Calculated properties

Q: What does r2SCAN on r2SCAN+rVV10 geometries give for a free-standing (001) film of 6 cation layers cut from polar orthorhombic (Pca21) ZrO2 (polar axis c, with 1 × (O replaced by N on the positive face and H⁺ added on the negative face) per 27 Å² cell) (remark: not checked against measurements)?
A: The E_surf (mean of both faces, relative to the crystal and free NH3 and H2O at 0 K) is 2.32 J m-2, the relative energy (references: monoclinic P21/c bulk, free NH3 and free H2O, 0 K) is 693.4 meV per cation and the relative energy of the parent bulk polymorph, referenced to bulk monoclinic P21/c is 50.0 meV per cation.

Q: What does HSE06 on r2SCAN+rVV10 geometries give for a free-standing Hf0.5Zr0.5O2 slab (parent phase: polar orthorhombic Pca21, orientation: (110), cation layers: 8) (polar axis c, Hf and Zr in alternate planes, with 3 × (O replaced by NH) on each face per 37 Å² cell) (remark: not checked against measurements)?
A: The E_surf (mean of both faces, relative to the crystal and free NH3 and H2O at 0 K) is 2.87 J m-2, the relative energy (references: monoclinic P21/c bulk, free NH3 and free H2O, 0 K) is 892.3 meV per cation, the relative energy of the parent bulk polymorph, referenced to bulk monoclinic P21/c is 67.1 meV per cation and the surface functionalization energy per O replaced by NH (from the bare film, reactant NH3, byproduct H2O, negative if downhill) is 0.983 eV.

Task: estimate the LDA on r2SCAN+rVV10 geometries result for a free-standing (-111) film of 2 cation layers cut from monoclinic (P21/c) HfO2 (bare) (remark: not checked against measurements).
Answer: E_surf (mean of both faces) 1.36 J m-2, ΔE vs. bulk monoclinic (P21/c) 927.7 meV per cation and magnitude of the vacuum-level offset between the two faces 0.00 eV